Simulation summary

| crystal | space group | case | method | remark | isotropic part of the ²⁹Si hyperfine tensor [MHz] | b(²⁹Si) (A∥ = a + 2b) [MHz] |
|---|---|---|---|---|---|---|
| Si (elemental silicon) | - | S–S complex (SSi–SSi), charge +1, spin 1/2, about D3d symmetry, nucleus: Si with 4 Si at 2.35 to 2.36 Å, 4.51 Å from the atom with the most spin, mean of 6 alike | PBEsol on HSE06 geometries | probably depends on the cell's size; sensitive to the k-mesh; the isotropic part lacks core polarization | -7.99 | -0.06 |
| 4H-carborundum | P63mc | B–Si complex (BC–SiC), 4H polytype, charge 0, spin 1/2, on the quasi-cubic site of C and the quasi-cubic site of C, about C1 symmetry, nucleus: Si with 2 C at 1.85 Å, 1 B at 1.92 Å and 1 Si at 2.19 Å, 1.92 Å from the atom with the most spin | HSE06 | the isotropic part lacks core polarization | -3.48 | -23.1 |